Ti2NbMo5 (C2/m) by r²SCAN+SOC → density of states within about 0.2 eV of the Fermi level 0.940 states/eV per atom
MoAlB4 (P6/mmm), under uniaxial strain of -1.6% in the [1-100] direction by DFT-r2SCAN → density of states within about 0.2 eV of the Fermi level 0.360 states/eV per atom, energy relative to the unstrained cell 3.859 meV/atom, uniaxial stress, positive in tension -8.968 GPa
kotulskite (PdTe) (P63/mmc), +1% biaxial strain parallel to (0001) by DFT-PBEsol → density of states within about 0.2 eV of the Fermi level 0.518 states/eV per atom, mean Fermi velocity 5.889 10⁵ m/s, energy relative to the unstrained cell 2.334 meV/atom, mean in-plane stress, positive in tension 1.809 GPa
ZrGe2 (Cmcm) by DFT-r2SCAN → density of states within about 0.2 eV of the Fermi level 0.268 states/eV per atom
TaHfV2N4 (Pmm2) by DFT-PBEsol → density of states within about 0.2 eV of the Fermi level 0.530 states/eV per atom, shear modulus (Hill average) 210.0 GPa, Young's modulus (Hill average) 516.0 GPa, Poisson's ratio (Hill average) 0.229, longitudinal speed of sound in a polycrystal 7.403 km/s, transverse speed of sound in a polycrystal 4.389 km/s
FePd3Al4 (P4/mmm) by DFT-r2SCAN → density of states within about 0.2 eV of the Fermi level 0.319 states/eV per atom
HfRu2B2 (I4/mmm) by r²SCAN+SOC → density of states within about 0.2 eV of the Fermi level 0.581 states/eV per atom
ZnLa2N2 (I4/mmm) by DFT-r2SCAN → density of states within about 0.2 eV of the Fermi level 0.344 states/eV per atom, Drude plasma energy (mean over directions) 4.253 eV, Drude plasma energy (in the basal plane) 3.540 eV, Drude plasma energy (along c) 5.404 eV, resistivity times mean free path, ρλ (mean over directions) 17.63 10⁻¹⁶ Ω m², resistivity times mean free path, ρλ (in the basal plane) 22.43 10⁻¹⁶ Ω m²
In4N3Sb (Pmm2) by rVV10 → density of states within about 0.2 eV of the Fermi level 0.182 states/eV per atom
eta-AuSn4 (Ccce), under uniaxial strain of +1.6% in the [001] direction by HSE12+SOC → density of states within about 0.2 eV of the Fermi level 0.373 states/eV per atom, energy relative to the unstrained cell 1.460 meV/atom, uniaxial stress, positive in tension 1.235 GPa
ScZrRuPt (F-43m), -1% biaxial strain parallel to (001) by DFT-PBEsol → density of states within about 0.2 eV of the Fermi level 0.703 states/eV per atom, mean Fermi velocity 4.438 10⁵ m/s, energy relative to the unstrained cell -1.260 meV/atom, mean in-plane stress, positive in tension 0.746 GPa
WCoCu (Imm2), with the lattice vectors of WCoPt by DFT-r2SCAN → density of states within about 0.2 eV of the Fermi level 0.708 states/eV per atom, mean Fermi velocity 3.283 10⁵ m/s
HfVInN (P-3m1), with the lattice vectors of HfTiInN by DFT-HSE06 → density of states within about 0.2 eV of the Fermi level 0.324 states/eV per atom
MgBeSbH (P3m1) by DFT (LDA) → density of states within about 0.2 eV of the Fermi level 0.136 states/eV per atom
ordered BaZn2AlSi0.5Ge0.5 (Amm2) by DFT-r2SCAN → density of states within about 0.2 eV of the Fermi level 0.349 states/eV per atom
Ru5Al2 (R-3m) by DFT (LDA) → density of states within about 0.2 eV of the Fermi level 1.074 states/eV per atom, spin polarisation near the Fermi level 5.58 %, largest spin moment on one atom 0.918 μB
NiAu3In2 (P-3m1) by DFT-r2SCAN → density of states within about 0.2 eV of the Fermi level 0.316 states/eV per atom
Ba2N2Br (C2/c), under uniaxial strain of -1.6% in the [100] direction by r²SCAN+SOC → density of states within about 0.2 eV of the Fermi level 0.450 states/eV per atom
Hf2Au3Cu (P4mm) by r²SCAN+D3(BJ) → density of states within about 0.2 eV of the Fermi level 0.472 states/eV per atom
Y2AgGa (P4/mmm) by DFT-PBEsol → density of states within about 0.2 eV of the Fermi level 0.689 states/eV per atom, mean Fermi velocity 3.562 10⁵ m/s, shear modulus (Hill average) 33.95 GPa, Young's modulus (Hill average) 88.23 GPa, elastic constant C11 103.0 GPa, elastic constant C12 51.51 GPa
Ti2S3 (C2/m), with the lattice vectors of Sc2S3 by DFT (LDA) → density of states within about 0.2 eV of the Fermi level 1.067 states/eV per atom, spin polarisation near the Fermi level 3.47 %, largest spin moment on one atom 0.172 μB
Hf2ZrN (Cmmm), under uniaxial strain of +2.4% in the [010] direction by r²SCAN+rVV10 → density of states within about 0.2 eV of the Fermi level 0.439 states/eV per atom, mean Fermi velocity 4.097 10⁵ m/s, energy relative to the unstrained cell 6.950 meV/atom, uniaxial stress, positive in tension 5.176 GPa
2H-NbS2, -2.4% biaxial strain parallel to (0001) by GFN1-xTB (tight binding) (remark: doubtful: it relaxed to a cell whose proportions differ from the given one's by over 8%) → density of states within about 0.2 eV of the Fermi level 1.265 states/eV per atom, energy relative to the unstrained cell 7.597 meV/atom, mean in-plane stress, positive in tension -3.926 GPa
SrAg4P2 (R-3m) by DFT-PBEsol → density of states within about 0.2 eV of the Fermi level 0.122 states/eV per atom, shear modulus (Hill average) 24.86 GPa, Young's modulus (Hill average) 67.44 GPa, elastic constant C11 142.4 GPa, elastic constant C12 75.55 GPa, elastic constant C13 45.53 GPa
Pt2Cu5Ni (I4/mmm), +2% biaxial strain in the (100) plane, other dimensions held by DFT-PBEsol (remark: doubtful: the average over energy may be far from the value at the Fermi level itself, and can even change the other way) → density of states within about 0.2 eV of the Fermi level 0.794 states/eV per atom
AgCoP (F-43m), with the lattice vectors of RhCoP by DFT-r2SCAN → density of states within about 0.2 eV of the Fermi level 0.388 states/eV per atom, mean Fermi velocity 6.246 10⁵ m/s, spin polarisation near the Fermi level 9.61 %, largest spin moment on one atom 1.154 μB
Au3P2 (P-4m2) by DFT-PBEsol → density of states within about 0.2 eV of the Fermi level 0.418 states/eV per atom, Drude plasma energy (mean over directions) 6.872 eV, Drude plasma energy (in the basal plane) 7.579 eV, Drude plasma energy (along c) 5.176 eV, resistivity times mean free path, ρλ (mean over directions) 9.473 10⁻¹⁶ Ω m², resistivity times mean free path, ρλ (in the basal plane) 7.887 10⁻¹⁶ Ω m²
MgZr4InC2 (P-6m2) by DFT-HSE06 → density of states within about 0.2 eV of the Fermi level 0.423 states/eV per atom
ordered WSi0.5Ge1.5 (C2) by DFT-r2SCAN → density of states within about 0.2 eV of the Fermi level 0.395 states/eV per atom, Drude plasma energy (mean over directions) 3.720 eV, resistivity times mean free path, ρλ (mean over directions) 17.90 10⁻¹⁶ Ω m²
Mg6ZrSn (Amm2) by r²SCAN+rVV10 (remark: doubtful) → density of states within about 0.2 eV of the Fermi level 0.561 states/eV per atom
CdScSe2 (P4/mmm) by DFT-HSE06 → density of states within about 0.2 eV of the Fermi level 0.379 states/eV per atom, mean Fermi velocity 6.897 10⁵ m/s
ZrZn2Ga (I4/mmm) by DFT-r2SCAN → density of states within about 0.2 eV of the Fermi level 0.523 states/eV per atom, mean Fermi velocity 6.085 10⁵ m/s, Drude plasma energy (mean over directions) 5.760 eV, Drude plasma energy (in the basal plane) 5.307 eV, Drude plasma energy (along c) 6.572 eV, resistivity times mean free path, ρλ (mean over directions) 9.993 10⁻¹⁶ Ω m²